DFT results

According to RPBE//r2SCAN+rVV10, the etch step *RuO2 + *Cl → RuO2Cl(g) (the Ru is an adatom, and takes Cl from the terrace) on Ru(0001) with 4.0 Cl/nm² on the terrace (1.01 nm² surface cell) (remark: not checked against measurements) has a ΔE_rxn before desorption of the products of 0.26 eV and a reaction energy, final state the adsorbed product in its most stable form found of 0.19 eV.

At the RPBE//r2SCAN+rVV10 level, the etch step *MoO2 + *Cl → MoO2Cl(g) (the Mo is an adatom, and takes Cl from the terrace) on Mo(110) with 5.4 Cl/nm² on the terrace (1.12 nm² surface cell) (remark: not checked against measurements; the initial surface has a lower form; the open-shell product is less sure) shows a reaction energy including product desorption of 2.77 eV.